Simulation summary

Ta3Al3C [Fd-3m]; DFT-r2SCAN; imaginary part of the interband dielectric function at 3 eV 15; imaginary part of the interband dielectric function at 5 eV 13